1. reaction [Fe(H₂O)₆]³⁺ + C₆H₁₅NO₃ ⇌ [Fe(C₆H₁₅NO₃)(H₂O)₅]³⁺ + H₂O in aqueous solution, ligand, in any protonation state: triethanolamine: LC-ωPBE-D3(BJ)/SMD//B3LYP-D4 with no outer waters (remark: the same calculation in ωB97M-V/SMD missed its lab check; the method's mean absolute error on like measurements is 10.4 log units) log10 of the binding constant at 25 °C 21.5
2. amorphous-phase SnO₂, reaction Sn-O + HBr → Sn-Br + H-O of one molecule with one Sn-O bond, product side, one reacting bond of 2.04 Å picked for a low-energy TS, attacked Sn centre bearing 6 O, departing O bearing 3 Sn at 100° and 121° to the reacting bond: r²SCAN+rVV10 (remark: a learned potential made the glass; other bonds change too; the molecule splits at another bond first; the attacked bond doesn't fully break) Bader charge of the attacked Sn 2.45 e, Bader charge of the leaving O -1.28 e, Bader charge of the molecule's Br -0.45 e, Bader charge of the transferred H 0.66 e
3. aqueous-phase scission of the aluminum–arsenic bond in AlCl₂(H₂O)-AsH₂ (a molecular model for AlAs) by HCl, pathway with the new ligand coordinating to the metal first, 3 additional explicit waters, preformed etchant complex at 1 mol/L: PBE0-D3(BJ)/SMD//B3LYP-D4 (remark: this method missed its lab check; the vibrations don't confirm a saddle; includes the metal's uptake of water; the metal may hold too few waters) Gibbs energy of the third transition state relative to the separated reactants (Al-As breaks, 25 °C) -38.6 kJ/mol
4. an extra Ge atom in amorphous WSi2, relaxed from the largest voids, mean over sites: DFT-r2SCAN (remark: a learned potential made the glass) Bader charge of Ge (at the easiest hop's saddle) -0.21 e, Bader volume of Ge (at the easiest hop's saddle) 16.2 Å³, magnetic moment of Ge (at the easiest hop's saddle) 0 μB, distance from Ge to its nearest atom (at the easiest hop's saddle) 2.44 Å
5. reaction AlH(dmap)* → Al(dmap)* + H* on Al-terminated Ni2Al3(10-11), dmap: 1-dimethylamino-2-propoxide: r²SCAN+rVV10//rev-vdW-DF2 (remark: this method puts whole depositions too far uphill) reaction energy (each species adsorbed separately) 0.11 eV
6. thermal Mo(C₆H₆)₂–NH₃–H₂ ABC ALD cycle for Mo₂N on the Mo/N-terminated (001) face of β-Mo₂N, doses: 10 Pa for 2 s then 100 Pa for 10 s then 100 Pa for 10 s, with 5 s purges: a mean-field microkinetic model on r²SCAN+rVV10//rev-vdW-DF2 (worse than guessing on published processes) (remark: this model missed its lab check; the model lacks some of a nitride's states, so a lack of growth may be false; the model has no sink for the precursor's carbon, so any that stays limits growth; saturation is unsure, as dense layers rebuild the surface; no growth of Mo2N, with solid C favoured; that may be false, as this functional puts deposition too far uphill; the lack of growth may be false, as a ligand can't leave in the model) net Mo growth per cycle (300 °C) 0.00 atoms/nm², net N growth per cycle (300 °C) 0.00 atoms/nm²
7. dissociation of adsorbed HCOOH to adsorbed HCO and OH on the Rh(211) surface with CO preadsorbed at a coverage of 9.4 nm⁻², 1.07 nm² of surface per periodic cell: r²SCAN+rVV10//rev-vdW-DF2 (remark: not checked against measurements; the slab's lower magnetic state isn't used) reaction energy (each species adsorbed separately) 0.33 eV
8. a-Al₂O₃/β-Ga₂O₃(2̄01), O atom (bonded to 3 Al at 1.77 to 1.83 Å; 4.0 Å from the defect's centre; 3.0 Å into the amorphous Al2O3 from the interface) at an O vacancy (charge +2; 2.6 Å into the amorphous Al2O3 from the interface) in a stack: PBEsol ΔSCF on HSE06 geometries (remark: atoms' shifts narrowly missed their lab check; one small model of the interface; the glass has partly ordered; includes a wider rearrangement of the stack) core-level O 1s binding-energy shift (relative to the same atom without the defect) 1.45 eV, initial-state part of the O 1s shift (relative to the same atom without the defect) 1.36 eV, final-state (screening) part of the O 1s shift (relative to the same atom without the defect) 0.09 eV
9. SiO₂(101) (α-cristobalite, single SiOH: 4.9 nm⁻²), Si atom (in a molecule with no bond to the surface; bonded to 2 O and 2 C) of intact adsorbed SiMe2(OMe)2, surface coverage 0.61 nm⁻²: r²SCAN ΔSCF on r²SCAN+rVV10 geometries (remark: not checked against measurements) core-level Si 2p3/2 binding-energy shift (relative to Si bonded to 2 O and 2 C in gaseous SiMe2(OMe)2) 0.57 eV, initial-state part of the Si 2p3/2 shift (relative to Si bonded to 2 O and 2 C in gaseous SiMe2(OMe)2) 1.20 eV, final-state (screening) part of the Si 2p3/2 shift (relative to Si bonded to 2 O and 2 C in gaseous SiMe2(OMe)2) -0.63 eV
10. gaseous AsMe2(tBu), name: (tert-butyl)dimethylarsine: binary-encounter-Bethe (BEB) theory on Hartree-Fock orbitals with an ωB97M-V threshold (remark: not checked against measurements) electron-impact ionization rate coefficient (Maxwellian electrons, kT = 2 eV) 7e-16 m³/s, electron-impact ionization rate coefficient (Maxwellian electrons, kT = 3 eV) 4.8e-15 m³/s, electron-impact ionization rate coefficient (Maxwellian electrons, kT = 5 eV) 2.9e-14 m³/s, electron-impact ionization rate coefficient (Maxwellian electrons, kT = 10 eV) 1.4e-13 m³/s
11. SiH₂I₂(ads) → SiHI₂(ads) + H(ads) on Ni-terminated δ-Ni₂Si(100) (axes b < a < c), I-precovered at 5.7 nm⁻², 1.05 nm² of surface per periodic cell: harmonic transition-state theory on optB88-vdW//rev-vdW-DF2 (remark: the same calculation in rev-vdW-DF2 missed its lab check on clean surfaces' barriers) log10 of the backward rate constant in s⁻¹ (300 °C, per site at unit coverages) 8.6, log10 of the reaction probability per collision from the gas (300 °C, if the layer doesn't block it) 0.0
12. a bilayer of GaSe-type Ga2SSe (S-Ga-Ga-Se from the bottom) on ZrS2 in AbC BaaB stacking, sites lettered from the bottom, anions in capitals, strained to a common lattice: HSE06-D3(BJ) on r²SCAN+rVV10 geometries (remark: not checked against measurements; sensitive to the layer spacing, which this method didn't relax) energy relative to AbC AccA stacking 11.78 meV per unit cell